TbPd2Zn [Fm-3m] / PBE / formation energy per atom -0.7 eV/atom
Fe3Al [P6_3/mmc] / r2SCAN / cell volume per atom 12 Å³/atom
LaCeFe2O6 [Pmc2_1] / HSE06 / formation energy per atom -2.7 eV/atom
Li2MgSiSe4 [Pc] / HSE06 / computed smallest valence-to-conduction band separation at the same k-point 3.81 eV